hexagonal CeHoH₂I₄ [P6̄m2] was studied in r2SCAN+rVV10 shifted to the HSE06 gap (remark: 4f levels left out), where its absorption threshold for vertical transitions at α = 1 μm⁻¹ equals 3.38 eV, its theoretical absorption onset relative to the band gap equals 0.05 eV, its absorption threshold for vertical transitions at α = 10 μm⁻¹ equals 6.00 eV, its direct absorption coefficient at 589 nm equals 0.00 per μm and its theoretical maximum power conversion efficiency of a 0.5 μm thick solar cell from direct absorption equals 1.5 %. triclinic C₁₃H₉ClN₂O₂S [P1̄] was studied in r2SCAN+rVV10 shifted to the HSE06 gap, where its absorption threshold for vertical transitions at α = 1 μm⁻¹ equals 3.42 eV, its theoretical absorption onset relative to the band gap equals 0.16 eV, its absorption threshold for vertical transitions at α = 10 μm⁻¹ equals 3.42 eV, its direct absorption coefficient at 589 nm equals 0.00 per μm and its theoretical maximum power conversion efficiency of a 0.5 μm thick solar cell from direct absorption equals 1.5 %.